Computed values

Within LAK with a full core hole on r2SCAN geometries, an O atom (neighbours Zn at 1.84 Å (which has 4 O), In at 2.09 Å (5 O), In at 2.14 Å (5 O); 2.79 Å from the defect) at an O vacancy (charge +2; the missing O was bonded to 1 Ga and 3 Zn; nearest metals Zn at 1.8 Å, Ga at 2.0 Å, Zn at 2.8 Å, Zn at 2.8 Å and In at 3.5 Å) in low-density non-crystalline InGaZnO4 (mass density 5.24 g/cm³) (remark: such values missed their lab check; a learned potential made the glass; includes a lasting rearrangement of the glass) is found to have an E_onset(with defect) − E_onset(without defect) for the same atom's O K-edge absorption of -0.44 eV and an O K-edge absorption centroid shift relative to the same atom without the defect of 0.14 eV.